Calculated properties

With LAK on r2SCAN geometries, we obtain for an O atom (bonded to 1 In and 2 Ga; 3.17 Å from the defect) at an O vacancy holding one H (charge -1; as H on metal; the missing O was bonded to 2 In and 1 Ga; nearest metals Ga at 1.7 Å, In at 1.8 Å, In at 2.2 Å, Ga at 3.3 Å and Zn at 3.5 Å) in InGaZnO4 quenched into the amorphous state at 3 K ps⁻¹ (remark: such values missed their lab check; a learned potential made the glass; it may ionize in a larger cell; metals trap two of the electrons, and in HSE06 such forms are almost never as stable as charge +1) a ¹⁷O QCC (C_Q) of 5.23 MHz.